Calculated properties

[ωB97X-D3(BJ)] gaseous InH(OH), name: hydrido(hydroxo)indium: In partial atomic charge (Hirshfeld) = 0.43 e, Hirshfeld charge of the monatomic H ligand on the In center = -0.12 e, total Hirshfeld charge on the hydroxido ligand = -0.31 e, integrated spin density on the In atom (Hirshfeld partitioning) = 0.70, Hirshfeld atomic spin population of the lone hydrogen atom on the central indium = 0.18, Hirshfeld ρ_s(OH ligand) = 0.12
[r2SCAN+rVV10] polar orthorhombic (Pca21) HfO2 with Y on 18.8% of the cation sites and compensating vacancies on 4.69% of the O sites, stress-free, one quasi-random Hf26Y6O61 cell (remark: the polar phase is strongly distorted): ⟨ε^S⟩, static relative permittivity = 24.3, static dielectric constant along the long a axis at fixed strain = 20.6, constant-strain static dielectric constant, b-axis component = 23.3, static dielectric constant along the polar c axis at fixed strain = 29.1
[r²SCAN] copper dialuminide (I4/mcm), suspended (110)-oriented film, 0.57 nm in thickness,, ordered nitrogen adsorption at 4.9 atoms/nm² on the upper face of a slab of 5 atomic planes, each side ending in Al initially 1.35 Å from the Al plane beneath (remark: not checked against measurements): energy of adsorption per nitrogen atom from 1/2 N2, negative when bound, neglecting zero-point vibrations = -0.96 eV
[LAK on r2SCAN geometries] a-InGaZnO4 (cooling rate 3 K/ps), Ga atom (with a share of the trapped electrons; neighbours O at 1.84, 1.90 and 1.99 Å; nearest metal In at 2.53 Å; 2.38 Å from the defect) at interstitial H (charge -1; as a hydroxyl; nearest metals Ga at 2.4 Å, Ga at 2.4 Å, Zn at 2.5 Å, In at 3.1 Å and In at 3.2 Å) (remark: such values missed their lab check; a learned potential made the glass; metals trap two of the electrons, and in HSE06 such forms are almost never as stable as charge +1; includes a lasting rearrangement of the glass): quadrupole interaction constant C_Q of the ⁷¹Ga nucleus = -29.9 MHz, electric-field-gradient (EFG) asymmetry η = 0.65
[r2SCAN + Boltzmann transport] single C atom adsorbed on the bcc W(100) surface in each periodic cell, in-plane cell area 161 Å² (remark: this method missed its lab check; the bare face reconstructs in this cell): fraction of drift momentum lost in surface scattering, 1 - p (0 if specular) = 0.660, Δρ·d per surface, thick-film limit = 12.85 μΩ cm nm, per-defect diffuse scattering cross section = 37.4 Å², rise in ρd above the clean-surface value, normalised to one defect per nm² = 7.28 μΩ cm nm
[scalar-relativistic r2SCAN] S + As system (two neutral atoms in free space), lowest electronic state found, relative to the separated-atom limit (remark: not checked against measurements): interaction energy ΔE_int at 0.5 Å = 1051.7 eV, interaction energy ΔE_int at 0.6 Å = 580.5 eV, interaction energy ΔE_int at 0.7 Å = 334.8 eV, interaction energy ΔE_int at 0.8 Å = 206.4 eV, interaction energy ΔE_int at 0.9 Å = 133.3 eV, interaction energy ΔE_int at 1 Å = 87.68 eV
[HSE06 on r2SCAN geometries] In-Ga-Zn oxide (amorphous, 1:2:1 metal atomic ratio), O atom (bonded to 2 Ga and 1 Zn at 1.85 to 1.96 Å), defect-free, melt-quenched sample 3 (remark: such values missed their lab check; a learned potential made the glass): NQCC C_Q for ¹⁷O = 6.28 MHz
[HISS] near-interfacial V_O defect containing 2 added H atoms, a-Al2O3 on a-InGaZnO4, 1.6 Å from interface 2 on the amorphous InGaZnO4 side (remark: one site in one model; one charge is only metastable; the passivant doesn't stay bonded at the defect; the same calculation in HSE06 missed its lab check): ε(+2/+1) − E_VBM, a-InGaZnO4 = 5.23 eV
[rev-vdW-DF2//r2SCAN+rVV10] α-cristobalite SiO2(101) with 4.9 single silanols per nm², reaction O-SiH2(NEt2)* + H → O-SiH(NEt2)* + H2 (hydrogen abstraction by a radical; following O-H* + SiH2(NEt2)2 → O-SiH2(NEt2)* + HNEt2; the grafted Si is bonded to one O of the surface), 1.63 nm² cell (remark: not checked against measurements; no saddle was found): maximum uphill energy along the full pathway through desorption, from any state to any later one = 0.05 eV
[B2GP-PLYP-D3(BJ)//ωB97X-D3(BJ)] I⁻ + SiHF⁺ ion-pair channel of gas-phase SiHFI under electron impact (remark: not checked against measurements): minimum energy thermochemically required for the reaction at 0 K = 8.36 eV
[transition-state theory on PBE0-D3(BJ)] the gas-phase reaction SiH3(NEt2) + H2O → SiH2(NEt2)(OH) + H2 (remark: not checked against measurements; the barrier from the reactants' complex may be much higher): log10 of the effective first-order rate constant in s⁻¹ for 100 Pa of coreactant at 200 °C = -11.3, log10 of the effective first-order rate constant in s⁻¹ for 100 Pa of coreactant at 300 °C = -9.0, log10 of the effective first-order rate constant in s⁻¹ for 100 Pa of coreactant at 400 °C = -7.4
[LAK on r2SCAN geometries] amorphous Ga-Zn mixed oxide with a molar Ga-to-Zn ratio of 1:1, O atom (bonded to 2 Ga and 1 Zn; 3.58 Å from the defect) at interstitial H (charge -1; as a hydroxyl; nearest metals Zn at 2.3 Å, Ga at 2.3 Å, Ga at 2.5 Å, Ga at 3.2 Å and Zn at 3.3 Å) (remark: such values missed their lab check; a learned potential made the glass; it may ionize in a larger cell; metals trap two of the electrons, and in HSE06 such forms are almost never as stable as charge +1; includes a lasting rearrangement of the glass): NQCC C_Q for ¹⁷O = 3.26 MHz
[r2SCAN+rVV10] Ru(0001) surface with a monolayer of hydrogen adsorbed at fcc hollow sites, surface Ru atom (bonded to 3 H and 9 Ru, and to Zr of the adsorbate; level with the adsorbate-free surface's top heavy atom) beside intact adsorbed Zr(NMe2)4, adsorbate coverage of 0.99 per nm² (remark: partly dissociated, with a bond stretched by over 18%; a bond of the surface opens): min. Ru-H bond distance = 1.87 Å, longest Ru–H bond length = 1.97 Å, shortest Ru-Ru bond distance = 2.64 Å, Ru-Ru bond length (max) = 2.72 Å, Ru–Zr bond length to the adsorbate = 3.47 Å
[PBE0-D3(BJ)] gas-phase reaction Ir(Me-amd)(chd) + NH3 → Ir(NH2)(chd) + HMe-amd, Me-amd: N,N'-dimethylacetamidinato, chd: 1,3-cyclohexadiene (remark: not checked against measurements; the saddle lies below the separated products; the reactants first form a complex; the barrier from the reactants' complex may be much higher): single-step enthalpy barrier at 298 K from separated reactants = -20.4 kJ mol⁻¹, S(TS) − ΣS(separated reactants) at 298 K and 1 bar, one step = -174 J/(mol K)
[transition-state theory on r2SCAN+rVV10] amorphous HfO2 surface with an OH density of 6.7 nm⁻², reaction Hf(NMe2)4 → HfC8H24N4(H)* (in which the surface's O-H bond parts, with what it took from the surface in brackets; Hf(NMe2)4 = tetrakis(dimethylamido)hafnium) at a full inhibitor layer of trimethoxy(propyl)silane (bound by Si(nPr)(OMe)3 + H* → SiC5H13O2* + CH4O; 2.5 per nm²), 1.19 nm² slab cell, gas phase at 10 Pa (remark: not checked against measurements; an unconfirmed saddle; one patch of a glass that a learned potential made; the product can fall back, so it assumes a further step that takes 1 s; with estimated vibrations): log10 of net reaction events per site per second at 150 °C, disregarding competing reactions = -21.9, log10 of net reaction events per site per second at 250 °C, disregarding competing reactions = -21.7, log10 of net reaction events per site per second at 350 °C, disregarding competing reactions = -21.6
[RPBE + Boltzmann transport with electron-phonon scattering] CrB-type calcium monosilicide (Cmcm), with b the longest axis and c the shortest (remark: the same calculation in r2SCAN missed its lab check): phonon-limited electrical resistivity along a at 295 K = 39.6 μΩ·cm, electron-phonon resistivity at 295 K along [010] = 63.4 μΩ·cm, c-axis phonon-limited resistivity at 295 K = 23.6 μΩ·cm, phonon-limited resistivity 3/Tr(σ) at 295 K = 36.0 μΩ·cm, carrier mean free path of the electrons at 295 K, as the ρλ product over the electron-phonon resistivity = 7.45 nm
[ωB97X-D3(BJ)] gaseous TiCp2Me⁻, triplet, anion of: bis(cyclopentadienyl)(methyl)titanium: shortest Ti–C bond length (central atom to ligand) = 2.273 Å, maximum Ti–C distance (central atom to ligand) = 2.435 Å, ∠(C–Ti–Cp)_min = 108 degrees, maximum C–Ti–Cp angle = 110 degrees, cyclopentadienyl–titanium–cyclopentadienyl angle = 142 degrees
[a collision-limit estimate on CCSD(T)//PBE0-D3(BJ)] gas-phase reaction WO2(NEtMe)2 → WO2(NEtMe) + NEtMe (remark: not checked against measurements): log10 of an upper bound on the high-pressure rate constant in s⁻¹ at 200 °C = -20.2, log10 of an upper bound on the high-pressure rate constant in s⁻¹ at 300 °C = -13.1, log10 of an upper bound on the high-pressure rate constant in s⁻¹ at 400 °C = -8.2
[GGA-PBEsol] carbon (Fd-3m), substitutional Al atom, net charge: +1, number of unpaired electrons: 2 (remark: rough, as its spin state depends on the k-points): on-site spring constant k_min of aluminum in the most compliant direction = 29.2 eV/Å², intermediate principal on-site spring constant k_mid of aluminum = 29.2 eV/Å², on-site force constant of Al along the stiffest direction = 40.4 eV/Å²
[r2SCAN+rVV10] Cl-covered Si(001)-2×1, reaction H2(g) + Cl* → H* + HCl(g) (exchange with a surface group; the two bonds swap partners) at a surface Si atom, 2.36 nm² cell (remark: not checked against measurements): E_a from the adsorbed state = 1.99 eV, E_TS relative to separated reactants = 1.96 eV, reverse reaction barrier relative to the adsorbed product state = 1.32 eV
[r²SCAN] sinoite (disilicon dinitride oxide), Fe-for-Si substitution: number of unpaired electrons (q = 0) = 4, number of unpaired electrons (q = -1) = 5, number of unpaired electrons (q = -2) = 4, local magnetic moment on the Fe atom in charge state 0, within its PAW sphere = 3.27 Bohr magnetons, local magnetic moment on the Fe atom in charge state -1, within its PAW sphere = 3.95 Bohr magnetons, local magnetic moment on the Fe atom in charge state -2, within its PAW sphere = 3.46 Bohr magnetons
[LAK on r2SCAN geometries] amorphous In-Ga-Zn oxide (In:Ga:Zn = 1:1:2), In atom (neighbours O at 2.08, 2.11 and 2.15 Å; nearest metal Zn at 2.70 Å; 2.45 Å from the defect) with the most spin in its sphere at an O vacancy holding one H (charge 0; as H on metal; the missing O was bonded to 1 In, 1 Ga and 2 Zn; nearest metals Ga at 1.8 Å, Zn at 2.3 Å, In at 2.5 Å, Zn at 2.5 Å and Ga at 3.4 Å) (remark: not checked against measurements; a learned potential made the glass; the isotropic part lacks core polarization; this form is never the stable one in HSE06): a_iso(¹¹⁵In) = 5637 MHz, ¹¹⁵In hyperfine interaction along the principal axis of weakest coupling = 5532 MHz, principal hyperfine parameter A_ii of ¹¹⁵In (second largest in magnitude) = 5539 MHz, ¹¹⁵In A-tensor principal value (largest by absolute value) = 5842 MHz
[DD-RSH-CAM] hexagonal La2O3 (P-3m1), interstitial Ta (remark: a lower state may be missing; spin-orbit coupling matters here, and is left out; less sure for a partly filled d or f shell; r2SCAN misplaces the host's 4f levels; an unsure finite-size correction; the host's gap may be too wide; this method missed its lab check): (3+/5+) thermodynamic transition level above the valence band edge = 4.06 eV, (3+/5+) thermodynamic transition level below the conduction band edge = 2.22 eV
[LAK with a full core hole on r2SCAN geometries] In-Ga-Zn oxide (amorphous, 10:1:1 metal atomic ratio), O atom (neighbours In at 2.06 Å (which has 5 O), In at 2.08 Å (6 O), In at 2.13 Å (5 O)), quenched structure 1, no defects, broadening of 1 eV, energy axis shifted so the ZnO peak matches experiment (remark: such values missed their lab check; a learned potential made the glass): O K-edge absorption onset at a cross section of 0.25 Mb = 531.45 eV, O K-edge XAS centroid (528–548 eV) = 538.60 eV, energy of the 1st of 3 peaks in the oxygen K-edge X-ray absorption spectrum = 533.3 eV, O K-edge XAS peak position (peak 2 of 3) = 538.5 eV, E_peak (O K-edge absorption, peak 3 of 3) = 544.0 eV
[r²SCAN] alpha-aluminum oxide, Si-for-Al substitution paired with a Ge-for-Al substitution, q = -2 (remark: such values missed their lab check): initial-state O 1s core-level binding-energy shift relative to the perfect crystal, averaged over 3 atoms 1.8 Å from the defect center = -0.17 eV, initial-state O 1s core-level binding-energy shift relative to the perfect crystal, averaged over 3 atoms 2.5 Å from the defect center = -0.82 eV, initial-state O 1s core-level binding-energy shift relative to the perfect crystal, averaged over 3 atoms 3.4 Å from the defect center = -2.15 eV, initial-state O 1s core-level binding-energy shift relative to the perfect crystal, averaged over 3 atoms 4.1 Å from the defect center = -0.61 eV
[r2SCAN+rVV10] lutetium-doped wurtzite AlN (25% of cation sites), zero pressure, one Al36Lu12N48 SQS (remark: this method missed its lab check): electromechanical coupling coefficient k_t² = 13.2 %
[LAK on r2SCAN geometries] In-Ga-Zn oxide (amorphous, 5:1:6 metal atomic ratio), Zn atom (bonded to 4 O; 2.42 Å from the defect) at interstitial H (charge -1; as H on metal; nearest metals In at 1.9 Å, Zn at 1.9 Å, Zn at 2.4 Å, In at 2.5 Å and Ga at 3.2 Å) (remark: such values missed their lab check; a learned potential made the glass; usually not the lowest form at this charge): ⁶⁷Zn quadrupole coupling constant (C_Q) = 11.5 MHz
[r2SCAN+rVV10] short-circuited Pt(111)/wurtzite Al0.67Sc0.33N(0001)/Pt(111) capacitor, 8 cation planes thick, ordered alloy with zigzag chains of the rarer cation, fcc Pt strained to fit the film, abrupt single-domain model, with 1/3 H added for each outermost cation at its top interface, polarized away from the top interface, planes counted from the interface that the polarization points away from (remark: not checked against measurements): DOS at the Fermi level in cation layer 1 = 0.017 per eV per cation, DOS at the Fermi level in cation layer 2 = 0.0025 per eV per cation, DOS at the Fermi level in cation layer 3 = 0.00027 per eV per cation, DOS at the Fermi level in cation layer 4 = 8e-05 per eV per cation, DOS at the Fermi level in cation layer 5 = 0.00030 per eV per cation, DOS at the Fermi level in cation layer 6 = 0.00072 per eV per cation
[HSE06-D3//r2SCAN+rVV10] SiMe3(NMe2) adsorbed on Si0.5Ge0.5(100)-(2×1), with one Cl on each dimer atom, associative (non-dissociative) adsorption at 0.82 nm⁻² (remark: not checked against measurements; one random arrangement of the alloy): adsorption energy, negative when adsorption is favourable = -0.51 eV
[ωB97M-V without VV10//ωB97X-D3(BJ)] gaseous AsFCl2, name: dichlorofluoroarsine: dipole moment μ = 1.98 D
[DD-RSH-CAM] zinc-blende ZnSe, Zr-for-Zn substitution: ZPL (h⁺ capture at q = +1) = 1.59 eV, relaxation energy for hole capture in charge state +1 = 0.35 eV, ⟨ħω⟩ (h⁺ capture, initial q = +1) = 26 meV, HR factor S, lower limit (h⁺ capture, charge state +1) = 13.3, classical hole capture barrier (q = +1) = 1.13 eV, PL band maximum ħω_max for radiative capture of a VBM hole in charge state +1 = 1.25 eV
[r²SCAN] amorphous In-Ga-Zn oxide (In:Ga:Zn = 1:1:4), Zn atom (bonded to 4 O; 3.97 Å from the defect) at interstitial H (charge -1; as a hydroxyl; nearest metals In at 2.5 Å, Zn at 2.7 Å, Zn at 2.7 Å, Zn at 2.7 Å and Zn at 2.7 Å) (remark: not checked against measurements; a learned potential made the glass; metals trap two of the electrons, and in HSE06 such forms are almost never as stable as charge +1; includes a lasting rearrangement of the glass; without the cell's charged background, about 0.2 eV higher per unit of positive charge; with the core hole its sign may differ): initial-state Zn 1s core-level shift (CLS) from the mean Zn binding energy in the defect-free film = -0.09 eV, ΔE_B(Zn 1s, initial state) with respect to the same site in the defect-free cell = 0.30 eV